Simulation summary

When Mg2Hg2SeTe3 in Cm is calculated with PET-OMAD-S (machine-learned potential), the volume per atom is 32.2 A^3/atom.